{"compound": "Nd3CuSiS7", "space_group": "P6_3", "method": "DFT (r2SCAN)", "remark": "signs depend on the cell's orientation", "piezoelectric stress coefficient (e14) [C/m²]": -0.07, "piezoelectric stress coefficient (e15) [C/m²]": -0.24, "piezoelectric stress coefficient (e31) [C/m²]": -0.40, "piezoelectric stress coefficient (e33) [C/m²]": 0.69}